According to r2SCAN+U, the (101) tetragonal FeCa₂O₃Cl surface (P4/nmm) (O termination above Fe, from the bulk band edges) has an electron affinity of 2.66 eV.
According to HSE06, the (011) face of orthorhombic rubidium phosphate (Rb₃PO₄) (Pnma) (Rb termination above Rb and O, from the bulk band edges) has an electron affinity of -0.82 eV.
According to HSE06, the (102̄) monoclinic CuTi₂O₁₀P₂ surface (P2₁/c) (O termination above Ti, from the bulk band edges) has an electron affinity of 4.54 eV.
At the HSE06 level, the (101̄0) hexagonal strontium nickelate surface (P6₃/mmc) (Sr termination above O, from the bulk band edges) shows an electron affinity of 2.51 eV.
At the HSE06 level, the (01-1) surface of TiNbSbO6 (P-1) (ending in O (out of NbO) over O, O, Nb (out of NbO) and Sb, from the bulk band edges) shows an electron affinity of 4.63 eV.
According to HSE06, the (101) surface of Sr4AlRuO8 (Cmmm) (ending in Sr4AlRuO8 over Sr4AlRuO8, from the bulk band edges) has an electron affinity of 2.70 eV.
At the r²SCAN level, the (100) monoclinic Sn₂Be₂AsP₃ surface (C2) (a half layer of AsP termination above BeSn, from the bulk band edges) shows an electron affinity of 4.30 eV.
According to HSE06, the (010) orthorhombic SrSbF₅ surface (Pbcm) (2 F termination above Sb, from the bulk band edges) has an electron affinity of 1.73 eV.
According to HSE06, the (110) triclinic NbCaO₄ surface (P1̄) (O termination above O and CaNb, from the bulk band edges) has an electron affinity of 2.52 eV.
At the HSE06 level, the (100) monoclinic ZrSrSi₂O₇ surface (P2₁/c) (O termination above O and Si, from the bulk band edges) shows an electron affinity of 1.88 eV.
According to r²SCAN, the (100) surface of ZrSnGe2O7 (C2) (ending in O over half a plane of O, Ge, half a plane of O and ZrSnO, from the bulk band edges) has an electron affinity of 2.47 eV.
At the HSE06 level, the (100) orthorhombic Cd₄Te₃S surface (Pmm2) (Cd₂TeS termination above Cd₂Te₂, from the bulk band edges) shows an electron affinity of 4.31 eV.
According to r²SCAN, the (111) orthorhombic GaY₃S₆ surface (Cmc2₁) (Y termination above S, from the bulk band edges) has an electron affinity of 3.43 eV.
At the r²SCAN level, the (110) face of orthorhombic hafnium titanate (HfTiO₄) (Cmmm) (O termination above Ti, from the bulk band edges) shows an electron affinity of 5.21 eV.
At the HSE06 level, the (101̄0) hexagonal BTO surface (P6₃/mmc) (a half layer of Ba₂Ti₂ termination above O, from the bulk band edges) shows an electron affinity of 0.89 eV. When BaTiO3 (phase not stated) is measured, the electron affinity is 3.82 eV (conduction band minimum relative to vacuum).
According to HSE06, the (102) tetragonal ZnYAsO surface (P4/nmm) (ZnO termination above As, from the bulk band edges) has an electron affinity of 2.56 eV.
At the HSE06 level, the (001) monoclinic MoSr₃N₄ surface (C2/c) (Sr termination above N, from the bulk band edges) shows an electron affinity of 0.55 eV.
At the r²SCAN level, the (110) tetragonal Y₂VO₈P surface (I4̄m2) (2 O termination above YV, from the bulk band edges) shows an electron affinity of 4.66 eV.
At the HSE06 level, the (001) face of orthorhombic iodyl fluoride (IO₂F) (P2₁2₁2₁) (O termination above F, from the bulk band edges) shows an electron affinity of 5.57 eV.
At the HSE06 level, the (001) GdFeO3-type TiYO₃ surface (2 O termination above O, from the bulk band edges) shows an electron affinity of 0.96 eV.
At the HSE06 level, the (1̄11) triclinic Fe₃Ca₂O₈ surface (P1̄) (O termination above O and O, from the bulk band edges) shows an electron affinity of 5.20 eV.
At the HSE06 level, the (110) monoclinic ErNaCl₄ surface (P2/c) (Cl termination above Cl, from the bulk band edges) (remark: 4f levels left out) shows an electron affinity of 2.95 eV.
According to HSE06, the (001) monoclinic MgSiAsP surface (Cc) (a half layer of AsP termination above MgSi, from the bulk band edges) has an electron affinity of 4.10 eV.
According to HSE06, the (101̄2) hexagonal Ga₂AuCuO₄ surface (P6̄m2) (a half layer of O termination above AuO, from the bulk band edges) has an electron affinity of 4.73 eV.
At the HSE06 level, the (310) orthorhombic AlZn₂O₂N surface (Cmc2₁) (ZnO termination above ZnAlON, from the bulk band edges) shows an electron affinity of 3.61 eV.
According to HSE06, the (111̄) monoclinic HgCu₂SiTe₃S surface (Cm) (a half layer of Hg termination above Te, from the bulk band edges) has an electron affinity of 4.04 eV.
According to HSE06, the (001) orthorhombic PbCdK₂ surface (Cmcm) (a half layer of Cd termination above K₂Pb, from the bulk band edges) has an electron affinity of 2.83 eV.
According to r²SCAN, the (001) monoclinic Cu₂Sr₂S₃ surface (C2/m) (S termination above Cu, from the bulk band edges) has an electron affinity of 3.07 eV.
According to r²SCAN, the (112̄0) rhombohedral Sr₃LiSbO₆ surface (R3̄c) (2 Sr termination above 2 O, from the bulk band edges) has an electron affinity of -0.16 eV.
At the HSE06 level, the (010) face of triclinic ferrous pyrophosphate (Fe₂P₂O₇) (P1̄) (2 O termination above Fe, from the bulk band edges) shows an electron affinity of 1.68 eV.
According to r²SCAN, the (101̄1) alpha-aluminum arsenate surface (a half layer of Al termination above AlO, from the bulk band edges) has an electron affinity of 4.33 eV.
At the HSE06 level, the (010) orthorhombic Mn₂Sr₂O₅ surface (Pbam) (a half layer of O termination above O and Mn, from the bulk band edges) shows an electron affinity of 3.12 eV.